Calculated properties

Si(001)/SiO₂ interface, model 2, Si dangling bond (backed by three Si, a model of the Pb1 centre) near the interface, 1.1 Å into the Si from interface 2, total charge 0, reaction: Si• + H2O → Si-OH + H
functional: HSE06
remark: one path at one site in one model; the released atom ends up bonded, not free; not checked against measurements
relative energy of the initial state (zero: separated neutral dangling bond and H₂O gas molecule): 0.25 eV
energy of the transition state with respect to the neutral dangling bond plus free H₂O: 1.14 eV
final-state energy relative to the isolated neutral dangling bond and gas-phase H₂O: 0.42 eV

germanium dangling bond back-bonded to three germanium atoms near the interface of GeO₂ with Ge(001), 1.5 Å into the Ge from interface 2, total charge 0, reaction: Ge• + H2O → Ge-OH + H
functional: HSE06
remark: one path at one site in one model; not checked against measurements
relative energy of the initial state (zero: separated neutral dangling bond and H₂O gas molecule): 0.04 eV

Si dangling bond back-bonded to three C atoms near the SiO₂/4H-SiC(11̄00) interface, 0.2 Å into the 4H-SiC from interface 1, total charge 0, reaction: Si• + H2O → Si-OH + H
functional: HSE06
remark: one path at one site in one model; not checked against measurements
relative energy of the initial state (zero: separated neutral dangling bond and H₂O gas molecule): -0.19 eV
energy of the transition state with respect to the neutral dangling bond plus free H₂O: 1.05 eV